Computed values

| Formula | Space group | Method | Cell volume per atom [Å3/atom] |
|---|---|---|---|
| RbCdIrBr4Cl2 | C2 | HSE06 | 33.5 |